Relaxed structures from a DFT study of these cases:
- a 2-atom W cluster on α-cristobalite SiO2(101) with 2.4 OSiMe3 and 2.4 OH per nm²
- a single W adatom on α-cristobalite SiO2(101) with 2.4 OSiMe3 and 2.4 OH per nm²
- a 3-atom W cluster on α-cristobalite SiO2(101) with 2.4 OSiMe3 and 2.4 OH per nm²
- a 4-atom W cluster on α-cristobalite SiO2(101) with 2.4 OSiMe3 and 2.4 OH per nm²
- a 5-atom W cluster on α-cristobalite SiO2(101) with 2.4 OSiMe3 and 2.4 OH per nm²
- a 6-atom W cluster on α-cristobalite SiO2(101) with 2.4 OSiMe3 and 2.4 OH per nm²

They can include metastable forms and reference structures, such as a clean host or a free molecule. Learned potentials proposed many of the starting structures, and made any amorphous part.

A slab (C12H48O64Si36W, net moment 6 μB), relaxed in r2SCAN+rVV10 with the first 40 atoms held:
161
Lattice="12.8567 0 0 -2.0524 12.6918 0 0 0 30.6" pbc="T T F"
H 7.08 2.814 2
H 3.353 5.987 2
H -0.375 9.16 2
H 8.755 12.333 2
H 1.73 0.184 2.474
H 10.859 3.357 2.474
H 7.132 6.53 2.474
H 3.405 9.703 2.474
O 5.86 1.102 3.332
O 2.133 4.275 3.332
O 11.262 7.448 3.332
O 7.535 10.621 3.332
Si 6.589 2.542 3.355
Si 2.862 5.715 3.355
Si -0.866 8.888 3.355
Si 8.264 12.061 3.355
Si 2.254 0.294 3.843
O 9.266 0.518 3.774
Si 11.383 3.467 3.843
O 5.539 3.691 3.774
Si 7.656 6.64 3.843
O 1.812 6.864 3.774
Si 3.929 9.813 3.843
O 10.942 10.037 3.774
O 0 2.816 3.898
O 9.129 5.989 3.898
O 5.402 9.162 3.898
O 1.675 12.335 3.898
Si 5.232 0.017 4.345
O 2.383 1.84 4.29
Si 1.505 3.19 4.345
O 11.512 5.013 4.29
Si 10.634 6.363 4.345
O 7.785 8.186 4.29
Si 6.907 9.536 4.345
O 4.058 11.358 4.29
O 7.806 2.577 4.414
O 4.078 5.75 4.414
O 0.351 8.923 4.414
O 9.48 12.096 4.414
Si 9.104 1.724 4.832
Si 5.376 4.89 4.848
Si 1.649 8.067 4.842
O 10.412 2.671 4.867
O 6.681 5.845 4.867
O 2.955 9.018 4.867
Si 10.777 11.235 4.853
O -0.773 12.188 4.867
O 5.293 0.642 5.832
O 1.54 3.807 5.845
O 10.685 7.001 5.829
O 6.909 10.144 5.854
O 8.875 1.125 6.305
O 5.18 4.281 6.33
O 1.443 7.478 6.328
O 10.57 10.645 6.343
O 9.557 5.096 7.201
O 2.105 11.439 7.233
Si 4.833 0.218 7.317
O 0.476 1.902 7.282
Si 1.113 3.386 7.346
Si 10.224 6.567 7.314
O 5.827 8.264 7.31
Si 6.484 9.739 7.365
O 11.089 0.577 7.642
Si 9.601 1.186 7.74
O 3.614 6.933 7.75
O 3.722 1.257 7.849
O 7.362 3.738 7.755
Si 5.858 4.325 7.797
Si 2.118 7.528 7.793
O -0.128 10.11 7.772
Si -1.639 10.684 7.826
O 0.006 4.411 7.926
O 9.123 7.608 7.864
O 5.4 10.774 7.979
O 6.084 0.262 8.331
Si 12.542 0.898 8.278
O 9.715 2.703 8.295
O 2.384 3.447 8.341
Si 8.864 4.077 8.253
O 5.941 5.845 8.345
O 11.488 6.595 8.314
Si 5.1 7.226 8.318
O 7.762 9.785 8.349
Si 1.37 10.437 8.267
O 2.191 9.05 8.356
O -1.555 12.199 8.394
O 8.713 0.302 8.74
Si 3.62 2.531 8.843
O 4.971 3.418 8.793
O 1.229 6.628 8.781
O 10.337 9.767 8.817
Si -0.115 5.731 8.858
Si 8.989 8.871 8.872
Si 5.308 12.12 8.876
O 12.438 1.508 9.776
O 8.922 4.68 9.756
O 5.108 7.752 9.847
O 1.4 11.08 9.775
H 12.076 2.393 9.892
H 1.097 11.988 9.898
H 8.381 5.447 9.968
H 4.532 8.48 10.132
O 3.378 1.968 10.329
O -0.322 5.305 10.393
O 8.735 8.331 10.356
O 5.149 11.83 10.452
H 7.706 2.319 10.586
H -0.029 8.354 10.63
H 11.099 8.081 10.883
H 6.054 1.854 10.988
H 10.005 0.649 11.062
H 6.37 9.864 11.126
H 3.711 4.916 11.234
H 6.67 6.135 11.155
C -0.774 7.973 11.337
C 7.083 1.85 11.351
H 0.852 3.444 11.475
Si 7.674 0.122 11.729
W 2.722 9.778 11.67
H 5.133 4.017 11.763
Si -0.342 6.221 11.794
Si 7.999 8.12 11.829
C 9.53 0.149 11.907
Si 3.144 2.577 11.866
H 2.095 6.625 11.877
H 0.836 1.762 12.006
C 4.073 4.188 11.965
H 8.149 5.614 12.011
C 7.367 6.372 11.964
C 6.599 9.319 12.042
H 7.914 11.845 11.992
H 7.134 2.486 12.239
C 1.318 2.731 12.156
H -0.733 8.62 12.217
H 10.306 5.314 12.425
H 5.68 8.815 12.358
C 1.34 6.265 12.582
H 3.507 0.321 12.816
H 9.797 0.706 12.811
H 6.855 10.049 12.809
C 11.29 5.355 12.893
H 6.792 6.293 12.891
H 3.989 4.648 12.952
H 1.663 5.301 12.969
H 9.689 9.453 13.042
C 3.827 1.337 13.07
H 4.915 1.35 13.097
H 11.621 4.325 13.051
H 3.745 12.01 13.135
H 1.116 3.054 13.181
H 10.053 7.733 13.206
C 9.246 8.462 13.169
C 4.822 12.145 13.27
H 1.325 6.976 13.415
H 5.233 11.179 13.561
H 11.192 5.827 13.872
H 7.017 0.146 14.104
H 3.466 1.55 14.079
H 8.736 8.449 14.136

A slab (C12H48O64Si36W, net moment 6 μB), relaxed in r2SCAN+rVV10 with the first 40 atoms held:
161
Lattice="12.8567 0 0 -2.0524 12.6918 0 0 0 30.6" pbc="T T F"
H 7.08 2.814 2
H 3.353 5.987 2
H -0.375 9.16 2
H 8.755 12.333 2
H 1.73 0.184 2.474
H 10.859 3.357 2.474
H 7.132 6.53 2.474
H 3.405 9.703 2.474
O 5.86 1.102 3.332
O 2.133 4.275 3.332
O 11.262 7.448 3.332
O 7.535 10.621 3.332
Si 6.589 2.542 3.355
Si 2.862 5.715 3.355
Si -0.866 8.888 3.355
Si 8.264 12.061 3.355
Si 2.254 0.294 3.843
O 9.266 0.518 3.774
Si 11.383 3.467 3.843
O 5.539 3.691 3.774
Si 7.656 6.64 3.843
O 1.812 6.864 3.774
Si 3.929 9.813 3.843
O 10.942 10.037 3.774
O 0 2.816 3.898
O 9.129 5.989 3.898
O 5.402 9.162 3.898
O 1.675 12.335 3.898
Si 5.232 0.017 4.345
O 2.383 1.84 4.29
Si 1.505 3.19 4.345
O 11.512 5.013 4.29
Si 10.634 6.363 4.345
O 7.785 8.186 4.29
Si 6.907 9.536 4.345
O 4.058 11.358 4.29
O 7.806 2.577 4.414
O 4.078 5.75 4.414
O 0.351 8.923 4.414
O 9.48 12.096 4.414
Si 9.105 1.72 4.841
Si 5.375 4.892 4.846
Si 1.648 8.071 4.835
O 10.408 2.675 4.866
O 6.682 5.842 4.866
O 2.958 9.015 4.865
Si 10.777 11.234 4.851
O -0.775 12.19 4.865
O 5.286 0.639 5.836
O 10.688 7.003 5.827
O 6.962 10.152 5.841
O 1.489 3.793 5.859
O 8.913 1.116 6.321
O 5.155 4.303 6.331
O 1.419 7.49 6.316
O 10.58 10.617 6.33
O 9.599 5.092 7.224
O 5.882 8.231 7.243
O 2.077 11.427 7.202
Si 4.817 0.196 7.316
Si 10.249 6.574 7.315
Si 6.511 9.717 7.328
O 0.438 1.922 7.353
Si 1.097 3.394 7.382
O 3.631 6.944 7.636
O 7.35 3.784 7.697
O 11.081 0.584 7.775
Si 9.581 1.165 7.789
Si 5.837 4.339 7.794
Si 2.142 7.546 7.754
O -0.113 10.058 7.773
Si -1.612 10.661 7.806
O 3.721 1.241 7.869
O 9.133 7.597 7.871
O 5.391 10.741 7.877
O 0.022 4.421 8.031
Si 8.84 4.083 8.23
O 6.07 0.211 8.331
O 9.642 2.691 8.339
O 2.409 3.452 8.322
O 11.515 6.621 8.308
Si 5.094 7.242 8.254
O 2.234 9.055 8.34
Si 1.381 10.43 8.276
O -1.504 12.183 8.333
Si 12.568 0.873 8.353
O 5.899 5.848 8.383
O 7.754 9.768 8.354
O 8.674 0.261 8.759
Si 3.626 2.526 8.846
O 4.991 3.396 8.785
O 1.279 6.637 8.753
O 10.336 9.777 8.806
Si 5.288 12.04 8.838
Si -0.086 5.786 8.894
Si 8.999 8.872 8.866
O 8.836 4.705 9.744
O 5.009 7.861 9.75
O 1.421 11.076 9.764
O 12.592 1.36 9.89
H 8.487 5.593 9.878
H 4.642 8.743 9.868
H 1.029 11.945 9.895
H 12.004 2.062 10.223
O 3.386 2.008 10.346
O 8.746 8.314 10.345
H 0.148 8.655 10.284
O 5.121 11.565 10.363
O -0.286 5.556 10.48
H 7.635 1.969 10.789
H 11.36 8.377 10.842
H 5.921 1.574 10.985
H 2.497 6.838 11.139
C -0.45 8.338 11.14
H 4.111 4.898 11.268
H 1.037 3.758 11.363
H 7.765 12.636 11.425
C 6.903 1.495 11.454
H 6.351 9.698 11.519
W 10.316 3.486 11.592
Si 0.082 6.65 11.705
H 5.388 3.812 11.81
Si 5.336 12.419 11.785
Si 3.211 2.655 11.874
H 7.451 5.887 11.928
Si 8.296 8.217 11.938
H -0.293 9.083 11.925
C 4.358 4.122 11.996
C 1.909 6.688 12.047
H 5.834 8.092 12.02
H 0.818 2.184 12.123
C 1.428 3.091 12.133
H 9.218 5.894 12.102
C 6.577 8.871 12.192
C 7.13 12.395 12.283
H 6.893 2.076 12.38
C 8.293 6.408 12.394
H 2.257 5.778 12.533
H 9.676 10.18 12.55
H 2.123 7.525 12.719
H 7.457 11.439 12.691
H 3.207 11.545 12.662
H 3.146 0.404 12.879
H 9.369 0.473 13.038
H 4.316 4.578 12.989
H 10.477 8.691 13.046
C 9.509 9.184 12.968
C 4.236 11.578 13.025
H 4.732 1.136 13.138
C 3.664 1.34 13.105
H 1.287 3.573 13.104
C -0.801 6.103 13.249
H 10.978 6.265 13.209
H 6.47 9.23 13.219
H 4.564 10.549 13.184
H -0.632 5.04 13.443
H 8.182 6.289 13.476
H 9.116 9.311 13.98
H 4.239 12.086 13.992
H 3.351 1.649 14.106
H -0.417 6.664 14.106

A slab (C12H48O64Si36W, net moment 6 μB), relaxed in r2SCAN+rVV10 with the first 40 atoms held:
161
Lattice="12.8567 0 0 -2.0524 12.6918 0 0 0 30.6" pbc="T T F"
H 7.08 2.814 2
H 3.353 5.987 2
H -0.375 9.16 2
H 8.755 12.333 2
H 1.73 0.184 2.474
H 10.859 3.357 2.474
H 7.132 6.53 2.474
H 3.405 9.703 2.474
O 5.86 1.102 3.332
O 2.133 4.275 3.332
O 11.262 7.448 3.332
O 7.535 10.621 3.332
Si 6.589 2.542 3.355
Si 2.862 5.715 3.355
Si -0.866 8.888 3.355
Si 8.264 12.061 3.355
Si 2.254 0.294 3.843
O 9.266 0.518 3.774
Si 11.383 3.467 3.843
O 5.539 3.691 3.774
Si 7.656 6.64 3.843
O 1.812 6.864 3.774
Si 3.929 9.813 3.843
O 10.942 10.037 3.774
O 0 2.816 3.898
O 9.129 5.989 3.898
O 5.402 9.162 3.898
O 1.675 12.335 3.898
Si 5.232 0.017 4.345
O 2.383 1.84 4.29
Si 1.505 3.19 4.345
O 11.512 5.013 4.29
Si 10.634 6.363 4.345
O 7.785 8.186 4.29
Si 6.907 9.536 4.345
O 4.058 11.358 4.29
O 7.806 2.577 4.414
O 4.078 5.75 4.414
O 0.351 8.923 4.414
O 9.48 12.096 4.414
Si 9.103 1.722 4.835
Si 5.377 4.891 4.849
Si 1.649 8.068 4.84
O 10.411 2.671 4.868
O 6.681 5.845 4.867
O 2.957 9.017 4.866
Si 10.778 11.234 4.853
O -0.775 12.193 4.867
O 5.278 0.634 5.837
O 1.522 3.81 5.847
O 10.674 7.003 5.828
O 6.939 10.155 5.845
O 8.879 1.12 6.309
O 5.186 4.294 6.337
O 1.434 7.48 6.323
O 10.591 10.632 6.341
O 9.622 5.077 7.235
Si 4.847 0.199 7.331
O 0.499 1.905 7.307
Si 10.258 6.562 7.324
O 5.889 8.235 7.269
Si 6.519 9.721 7.344
O 2.128 11.419 7.261
Si 1.134 3.392 7.36
O 11.103 0.577 7.635
Si 9.604 1.163 7.745
O 7.386 3.766 7.731
O 3.648 6.929 7.661
Si 5.875 4.328 7.8
Si 2.153 7.524 7.767
O -0.096 10.095 7.789
Si -1.605 10.661 7.819
O 3.745 1.235 7.89
O 9.149 7.578 7.908
O 5.409 10.733 7.945
O 0.031 4.391 7.993
O 6.129 0.251 8.309
Si 12.558 0.881 8.266
O 9.705 2.673 8.32
O 2.43 3.452 8.318
Si 8.884 4.065 8.263
O 11.551 6.619 8.283
Si 5.114 7.228 8.273
O 7.788 9.775 8.336
Si 1.404 10.417 8.312
O 5.933 5.84 8.383
O 2.237 9.03 8.355
O -1.536 12.184 8.38
O 8.743 0.247 8.743
O 5.013 3.397 8.793
O 1.297 6.602 8.766
O 10.359 9.759 8.813
Si 3.648 2.529 8.855
Si -0.074 5.753 8.87
Si 9.009 8.867 8.883
Si 5.327 12.074 8.852
O 12.458 1.441 9.794
O 8.922 4.649 9.774
O 5.047 7.824 9.781
O 1.443 11.015 9.817
H 4.652 8.692 9.915
H 12.082 2.314 9.954
H 8.419 5.443 9.978
H 0.974 11.833 10.02
O 3.384 2.026 10.356
O -0.302 5.425 10.426
O 8.736 8.366 10.376
O 5.149 11.705 10.405
H 0.001 8.529 10.476
H 7.686 2.163 10.689
H 11.164 8.203 10.849
H 5.995 1.739 10.964
H 3.91 4.966 11.225
C -0.68 8.152 11.245
H 9.892 0.34 11.265
H 6.86 6.06 11.337
H 6.398 9.88 11.327
C 6.996 1.692 11.395
H 0.928 3.641 11.407
H 2.254 6.841 11.527
W -1.871 12.029 11.668
H 5.264 3.975 11.765
Si -0.173 6.438 11.755
Si 5.459 12.631 11.763
Si 3.18 2.675 11.877
Si 8.088 8.137 11.884
C 4.219 4.221 11.963
H 8.442 5.64 12.044
H 0.837 2.011 12.099
C 1.368 2.972 12.147
C 7.612 6.346 12.081
H -0.618 8.848 12.087
C 6.551 9.155 12.126
C 7.291 12.642 12.127
H 5.667 8.517 12.168
H 7.005 2.3 12.304
C 1.589 6.543 12.341
H 7.695 11.658 12.368
H 10.562 5.603 12.718
H 1.96 5.609 12.759
H 3.416 11.771 12.826
H 3.263 0.449 12.934
H 4.164 4.691 12.947
H 9.551 0.612 12.974
H 9.703 9.664 12.975
H 4.815 1.277 13.126
C 3.736 1.418 13.124
H 1.19 3.392 13.141
C 11.599 5.662 13.052
H 7.133 6.227 13.057
H 1.659 7.31 13.117
H 6.619 9.702 13.068
C 4.46 11.867 13.13
H 10.219 7.991 13.173
C 9.346 8.641 13.155
H 11.939 4.644 13.253
H 4.824 10.868 13.371
H 11.623 6.215 13.994
H 4.492 12.467 14.042
H 3.436 1.733 14.127
H 8.888 8.619 14.148

A slab (C12H48O64Si36W, net moment 2 μB), relaxed in r2SCAN+rVV10 with the first 40 atoms held:
161
Lattice="12.8567 0 0 -2.0524 12.6918 0 0 0 30.6" pbc="T T F"
H 7.08 2.814 2
H 3.353 5.987 2
H -0.375 9.16 2
H 8.755 12.333 2
H 1.73 0.184 2.474
H 10.859 3.357 2.474
H 7.132 6.53 2.474
H 3.405 9.703 2.474
O 5.86 1.102 3.332
O 2.133 4.275 3.332
O 11.262 7.448 3.332
O 7.535 10.621 3.332
Si 6.589 2.542 3.355
Si 2.862 5.715 3.355
Si -0.866 8.888 3.355
Si 8.264 12.061 3.355
Si 2.254 0.294 3.843
O 9.266 0.518 3.774
Si 11.383 3.467 3.843
O 5.539 3.691 3.774
Si 7.656 6.64 3.843
O 1.812 6.864 3.774
Si 3.929 9.813 3.843
O 10.942 10.037 3.774
O 0 2.816 3.898
O 9.129 5.989 3.898
O 5.402 9.162 3.898
O 1.675 12.335 3.898
Si 5.232 0.017 4.345
O 2.383 1.84 4.29
Si 1.505 3.19 4.345
O 11.512 5.013 4.29
Si 10.634 6.363 4.345
O 7.785 8.186 4.29
Si 6.907 9.536 4.345
O 4.058 11.358 4.29
O 7.806 2.577 4.414
O 4.078 5.75 4.414
O 0.351 8.923 4.414
O 9.48 12.096 4.414
Si 9.101 1.722 4.841
Si 1.65 8.073 4.827
Si 10.779 11.236 4.85
O 10.41 2.669 4.867
Si 5.376 4.888 4.85
O 6.677 5.85 4.867
O 2.958 9.019 4.864
O -0.775 12.193 4.866
O 5.269 0.659 5.834
O 1.493 3.828 5.837
O 10.732 6.983 5.836
O 6.928 10.106 5.861
O 8.875 1.134 6.324
O 5.199 4.264 6.329
O 1.433 7.489 6.305
O 10.597 10.632 6.337
O 9.654 5.074 7.244
O 2.236 11.406 7.246
Si 4.897 0.208 7.341
O 0.526 1.888 7.291
Si 10.324 6.54 7.332
Si 1.154 3.374 7.352
Si 6.596 9.74 7.398
O 3.704 6.97 7.54
O 5.999 8.247 7.518
O 11.119 0.579 7.573
Si 9.632 1.178 7.749
O 7.426 3.748 7.705
Si 2.202 7.535 7.716
O -0.03 10.142 7.696
Si 5.904 4.278 7.786
Si -1.546 10.678 7.79
O 9.219 7.58 7.882
O 3.772 1.167 7.991
O 5.503 10.77 7.976
O 0.07 4.347 8.064
Si 12.562 0.873 8.246
O 2.499 3.438 8.229
O 6.202 0.28 8.287
O 9.742 2.686 8.334
Si 8.907 4.069 8.271
O 11.595 6.564 8.331
Si 5.104 7.168 8.309
O 2.251 9.024 8.34
O 7.929 9.841 8.303
Si 1.458 10.425 8.271
O 5.952 5.797 8.352
O -1.52 12.187 8.371
O 1.378 6.578 8.694
O 8.796 0.283 8.791
O 5.079 3.306 8.773
Si 9.116 8.878 8.838
O 10.489 9.726 8.803
Si 3.663 2.527 8.875
Si 0.018 5.741 8.89
Si 5.382 12.107 8.875
O 12.396 1.444 9.752
O 8.899 4.672 9.778
H 3.775 5.261 9.76
O 4.728 7.66 9.834
O 1.436 11.043 9.774
H 11.985 2.306 9.867
H 8.554 5.56 9.917
H 1.065 11.925 9.88
H 5.282 8.296 10.298
O 8.803 8.341 10.321
O 3.294 2.129 10.383
H -0.103 8.678 10.356
O 5.159 11.711 10.413
O -0.049 5.521 10.487
H 7.261 2.099 10.797
H 5.583 1.611 11.03
H 11.28 8.013 11.048
H 2.361 8.016 11.129
C -0.522 8.204 11.247
W 3.815 5.819 11.351
H 6.351 9.839 11.396
H 9.16 11.26 11.411
C 6.573 1.594 11.483
H 0.581 3.492 11.461
Si 0.401 6.641 11.656
C 2.223 7.103 11.729
H 10.608 10.316 11.746
H 9.571 0.471 11.815
Si 5.123 12.564 11.843
H 0.489 1.775 11.885
Si 2.834 2.519 11.938
Si 8.601 8.894 11.875
H 5.314 6.351 11.98
C 9.571 10.473 12.047
C 0.998 2.714 12.1
H 6.263 8.176 12.066
H -0.439 8.929 12.062
C 6.774 9.142 12.126
H 6.54 2.19 12.399
H 4.817 3.809 12.397
C 3.736 4.059 12.462
H 3.039 11.419 12.504
C 8.889 0.036 12.55
H 2.916 0.13 12.602
H 8.645 6.613 12.801
H 2.373 7.395 12.788
H 7.26 11.782 12.884
C 3.309 1.067 13.004
H 10.234 7.363 12.978
C 9.162 7.549 13.029
C 4.019 11.567 12.96
H 4.388 0.964 13.107
H 0.78 2.983 13.138
H 6.56 9.544 13.119
H 4.457 10.58 13.126
H 9.567 10.847 13.073
H 11.791 5.391 13.226
C -0.113 5.919 13.294
H 8.862 0.711 13.41
H 3.543 4.25 13.53
H 0.635 5.215 13.664
H 3.875 12.037 13.936
H 2.889 1.194 14.006
H -0.216 6.713 14.038
H 8.919 7.811 14.062

A slab (C12H48O64Si36W, net moment 6 μB), relaxed in PBEsol with the first 40 atoms held:
161
Lattice="12.8567 0 0 -2.0524 12.6918 0 0 0 30.6" pbc="T T F"
H 7.08 2.814 2
H 3.353 5.987 2
H -0.375 9.16 2
H 8.755 12.333 2
H 1.73 0.184 2.474
H 10.859 3.357 2.474
H 7.132 6.53 2.474
H 3.405 9.703 2.474
O 5.86 1.102 3.332
O 2.133 4.275 3.332
O 11.262 7.448 3.332
O 7.535 10.621 3.332
Si 6.589 2.542 3.355
Si 2.862 5.715 3.355
Si -0.866 8.888 3.355
Si 8.264 12.061 3.355
Si 2.254 0.294 3.843
O 9.266 0.518 3.774
Si 11.383 3.467 3.843
O 5.539 3.691 3.774
Si 7.656 6.64 3.843
O 1.812 6.864 3.774
Si 3.929 9.813 3.843
O 10.942 10.037 3.774
O 0 2.816 3.898
O 9.129 5.989 3.898
O 5.402 9.162 3.898
O 1.675 12.335 3.898
Si 5.232 0.017 4.345
O 2.383 1.84 4.29
Si 1.505 3.19 4.345
O 11.512 5.013 4.29
Si 10.634 6.363 4.345
O 7.785 8.186 4.29
Si 6.907 9.536 4.345
O 4.058 11.358 4.29
O 7.806 2.577 4.414
O 4.078 5.75 4.414
O 0.351 8.923 4.414
O 9.48 12.096 4.414
Si 1.65 8.07 4.846
Si 9.107 1.719 4.854
O 10.415 2.675 4.883
Si 5.377 4.891 4.859
O 6.689 5.842 4.883
O 2.965 9.015 4.882
Si 10.779 11.233 4.864
O -0.769 12.191 4.881
O 5.298 0.637 5.848
O 10.704 6.992 5.841
O 1.489 3.78 5.874
O 6.971 10.148 5.853
O 8.897 1.13 6.348
O 1.402 7.498 6.336
O 5.15 4.31 6.357
O 10.573 10.624 6.353
O 2.093 11.417 7.211
Si 4.838 0.188 7.338
O 9.639 5.061 7.252
Si 10.277 6.554 7.338
O 5.914 8.208 7.263
O 0.455 1.907 7.406
Si 1.113 3.384 7.411
Si 6.538 9.701 7.351
O 3.636 6.954 7.624
O 7.354 3.803 7.718
O 11.078 0.589 7.781
Si 9.572 1.168 7.822
Si 5.833 4.347 7.829
Si 2.143 7.556 7.773
O -0.108 10.062 7.784
Si -1.612 10.663 7.834
O 3.736 1.228 7.909
O 9.14 7.566 7.895
O 5.406 10.716 7.914
O 0.035 4.414 8.067
O 2.434 3.457 8.35
Si 8.842 4.091 8.278
Si 5.087 7.253 8.285
Si 1.384 10.441 8.304
O 6.088 0.196 8.369
Si 12.553 0.873 8.408
O 9.625 2.684 8.418
O 5.88 5.849 8.449
O 11.534 6.621 8.353
O 2.239 9.06 8.387
O 7.784 9.756 8.385
O -1.516 12.176 8.4
O 8.69 0.245 8.809
O 5.013 3.387 8.837
O 1.306 6.635 8.794
O 10.365 9.747 8.845
Si 3.64 2.518 8.894
Si -0.062 5.779 8.941
Si 9.022 8.841 8.9
Si 5.304 12.015 8.887
O 8.826 4.745 9.789
O 4.968 7.893 9.776
O 1.419 11.096 9.795
H 8.553 5.679 9.873
H 4.624 8.8 9.855
H 1.065 11.997 9.897
O 12.537 1.348 9.955
H 11.939 2.07 10.278
O 3.386 1.988 10.393
O 8.779 8.263 10.381
H 0.327 8.676 10.411
O 5.135 11.52 10.414
O -0.249 5.545 10.54
H -1.339 8.393 10.955
H 7.701 1.933 11.096
H 2.628 6.674 11.071
H 5.96 1.52 11.162
C -0.284 8.332 11.259
W 10.435 3.676 11.545
H 1.069 3.759 11.495
H 7.802 12.504 11.536
C 6.926 1.397 11.675
H 4.239 4.692 11.702
Si 0.23 6.618 11.769
H 6.385 9.575 11.811
H 5.995 7.846 11.88
Si 5.355 12.303 11.887
Si 3.149 2.463 11.985
C 2.074 6.574 12.016
Si 8.436 8.196 12.012
H 0.706 2.133 12.105
H 9.636 6.001 12.081
H -0.118 9.051 12.078
C 1.386 2.992 12.219
H 5.395 3.473 12.284
H 7.862 5.774 12.251
C 6.653 8.623 12.295
C 4.359 3.831 12.377
H 9.624 10.338 12.418
C 7.15 12.259 12.392
H 2.398 5.651 12.517
C 8.709 6.42 12.536
H 2.856 0.111 12.704
H 6.867 1.891 12.659
H 2.362 7.422 12.66
H 3.24 11.309 12.714
H 7.465 11.29 12.805
C 9.568 9.363 12.926
C 3.458 0.967 13.049
H 10.592 8.97 13.012
H 4.515 0.664 13.059
C 4.274 11.376 13.088
H 9.382 0.339 13.16
H 1.246 3.401 13.234
H 4.649 10.35 13.223
H 4.214 4.19 13.41
C -0.577 6.08 13.361
H 11.218 6.355 13.438
H 6.451 8.714 13.375
H -0.499 4.987 13.504
H 8.823 6.343 13.631
H 9.185 9.539 13.946
H 3.158 1.183 14.088
H 4.253 11.862 14.076
H -0.048 6.57 14.197

A slab (C12H48O64Si36W, net moment 6 μB), relaxed in rev-vdW-DF2 with the first 40 atoms held:
161
Lattice="12.8567 0 0 -2.0524 12.6918 0 0 0 30.6" pbc="T T F"
H 7.08 2.814 2
H 3.353 5.987 2
H -0.375 9.16 2
H 8.755 12.333 2
H 1.73 0.184 2.474
H 10.859 3.357 2.474
H 7.132 6.53 2.474
H 3.405 9.703 2.474
O 5.86 1.102 3.332
O 2.133 4.275 3.332
O 11.262 7.448 3.332
O 7.535 10.621 3.332
Si 6.589 2.542 3.355
Si 2.862 5.715 3.355
Si -0.866 8.888 3.355
Si 8.264 12.061 3.355
Si 2.254 0.294 3.843
O 9.266 0.518 3.774
Si 11.383 3.467 3.843
O 5.539 3.691 3.774
Si 7.656 6.64 3.843
O 1.812 6.864 3.774
Si 3.929 9.813 3.843
O 10.942 10.037 3.774
O 0 2.816 3.898
O 9.129 5.989 3.898
O 5.402 9.162 3.898
O 1.675 12.335 3.898
Si 5.232 0.017 4.345
O 2.383 1.84 4.29
Si 1.505 3.19 4.345
O 11.512 5.013 4.29
Si 10.634 6.363 4.345
O 7.785 8.186 4.29
Si 6.907 9.536 4.345
O 4.058 11.358 4.29
O 7.806 2.577 4.414
O 4.078 5.75 4.414
O 0.351 8.923 4.414
O 9.48 12.096 4.414
Si 9.106 1.716 4.859
O 10.417 2.675 4.893
Si 5.376 4.888 4.865
O 6.691 5.842 4.893
Si 1.648 8.067 4.852
O 2.966 9.015 4.892
Si 10.778 11.229 4.871
O -0.768 12.191 4.892
O 5.292 0.646 5.847
O 10.701 7.009 5.838
O 1.484 3.796 5.874
O 6.969 10.158 5.854
O 8.896 1.104 6.347
O 1.396 7.476 6.337
O 5.143 4.289 6.357
O 10.571 10.602 6.357
O 9.588 5.09 7.233
O 2.052 11.432 7.215
Si 4.798 0.209 7.331
Si 10.236 6.583 7.33
O 5.863 8.23 7.253
Si 6.494 9.726 7.346
O 0.418 1.922 7.387
Si 1.076 3.406 7.408
O 3.622 6.897 7.645
O 7.347 3.745 7.729
O 11.071 0.54 7.807
Si 9.573 1.154 7.823
Si 5.834 4.329 7.829
Si 2.137 7.535 7.777
O -0.118 10.016 7.821
Si -1.618 10.646 7.845
O 3.686 1.263 7.867
O 9.096 7.611 7.862
O 5.356 10.758 7.876
O -0.017 4.435 8.053
Si 8.842 4.078 8.262
Si 5.082 7.234 8.278
Si 1.383 10.423 8.31
O 6.036 0.233 8.383
Si 12.56 0.859 8.398
O 9.67 2.688 8.378
O 2.381 3.482 8.377
O 5.922 5.848 8.419
O 11.481 6.646 8.367
O 2.267 9.053 8.363
O 7.72 9.782 8.412
O -1.48 12.175 8.374
O 8.653 0.272 8.818
O 4.978 3.403 8.844
O 1.267 6.648 8.805
Si 3.601 2.531 8.885
Si -0.11 5.797 8.944
Si 8.97 8.862 8.904
O 10.316 9.776 8.864
Si 5.26 12.041 8.877
O 8.836 4.716 9.783
O 4.969 7.859 9.781
O 1.438 11.067 9.811
O 12.57 1.339 9.95
H 8.498 5.624 9.897
H 4.56 8.736 9.884
H 1.05 11.949 9.947
H 11.953 2.031 10.285
O 3.364 1.975 10.384
O 8.722 8.251 10.376
H 0.196 8.698 10.369
O 5.094 11.534 10.403
O -0.297 5.562 10.544
H 11.389 8.406 10.903
H 5.971 1.576 11.041
H 7.71 1.963 10.952
H 2.543 6.776 11.142
C -0.417 8.367 11.218
H 1.027 3.754 11.428
H 4.14 4.851 11.387
H 7.788 12.504 11.446
C 6.933 1.467 11.561
H 6.29 9.599 11.63
W 10.313 3.484 11.668
Si 0.119 6.668 11.77
Si 5.342 12.369 11.849
Si 3.188 2.601 11.938
H 5.402 3.732 11.94
H 5.844 7.932 12.027
Si 8.308 8.183 11.996
H -0.269 9.106 12.022
C 4.364 4.052 12.11
H 7.56 5.808 12.101
C 1.964 6.696 12.072
H 0.773 2.17 12.187
C 1.405 3.071 12.199
H 9.344 5.894 12.177
C 6.549 8.739 12.261
C 7.152 12.309 12.325
H 6.882 2.012 12.516
C 8.407 6.382 12.508
H 9.639 10.226 12.5
H 2.309 5.81 12.62
H 2.203 7.58 12.686
H 3.21 11.46 12.728
H 7.454 11.35 12.765
H 3.081 0.306 12.873
C 9.492 9.246 12.979
H 9.423 0.411 13.06
C 3.602 1.237 13.145
H 4.303 4.489 13.119
H 10.479 8.78 13.097
C 4.244 11.514 13.097
H 4.676 1.026 13.201
H 1.28 3.555 13.181
H 11.05 6.309 13.349
H 6.411 9.026 13.315
H 4.591 10.486 13.274
C -0.724 6.132 13.351
H -0.557 5.062 13.556
H 8.359 6.294 13.605
H 9.082 9.425 13.986
H 4.238 12.04 14.063
H 3.26 1.521 14.153
H -0.298 6.707 14.19
